First-principles data

formula	space group	case	functional	remark	result
trigonal Sn2TiS6	P-3m1, #164	+2.4% biaxial strain in the (0001) plane	r²SCAN	-	calculated bandgap 0.5 eV
tetragonal Zr2RbPCl6	P4/mmm, #123	-	PBE	doubtful: it includes the strain energy of another functional's geometry	ΔEf -1.0 eV/atom